First-principles data

According to LAK on r²SCAN geometries, a Ga atom (bonded to 5 O at 1.82 to 2.08 Å) in low-density a-InGaZnO4 (ρ = 4.75 g/cm³) (sample 4, generated by quenching, no defect introduced) (remark: such values missed their lab check; a learned potential made the glass) has a quadrupole coupling C_Q of ⁷¹Ga of -18.7 MHz.